Q: What does HSE06 give for orthorhombic Pd5Ag2Cu2Sn3 in Imm2 (+1.2% strain applied along the [001] axis)?
A: The calculated band-gap energy is 0.00 eV.